* niobium arsenide NbAs$_2$ (C2/m), initial space group C2/m: LDA (remark: doubtful: it includes the strain energy of another functional's geometry) E$_f$ -0.58 eV atom⁻¹